DFT results

| crystal | space group | case | expt. | method | remark | result |
|---|---|---|---|---|---|---|
| MgHgO2 | C2/c | (001) surface, 10.7 Å film | - | r2SCAN | - | surface energy per unit area 0.43 J/m2 |
| TiMo3Te8 | Cm | neutral Mo-on-Te antisite (site 1 of 4), 24-atom cell | - | r2SCAN+rVV10 | - | DOS near E_F (about ±0.4 eV) 0.295 states/eV per atom |
| Ba2 O8 Zr3 | C2/m, No. 12 | - | - | r2SCAN | - | theoretical smallest direct gap 4.606 eV |
| Mg2 N3 P1 | Cmc2₁, No. 36 | Fe-for-P substitution (Fe_P), 1 in 6 | - | HSE06 | doubtful: the run may have ended in a false, metastable or unconverged electronic or spin state | substitution energy E_sub 5.03 eV |
| ordered W₀.₄Mo₀.₆S₁.₈Se₀.₂ | - | neutral missing S atom (v_S) (site 6 of 9) in a sheet, 30-atom cell | - | HSE06 | doubtful | electron affinity (EA) 4.45 eV |
| Al1 Au1 | P4/nmm, No. 129 | - | Al1 Au1 (phase not stated): formation enthalpy -77.4 kJ/mol (assumed ordered) | LDA | doubtful: it includes the strain energy of another functional's geometry | E_f -0.44 eV per atom |
| Al8 Cu1 Pt3 Ti4 | I4/mmm, No. 139 | - | - | r2SCAN | - | E_f -0.68 eV per atom |
| C2 N3 Nb4 V1 | Amm2, No. 38 | neutral missing N atom (Va_N) (site 3 of 3), 50-atom cell | - | PBEsol | - | DOS near E_F (about ±0.4 eV) 0.484 states/eV per atom |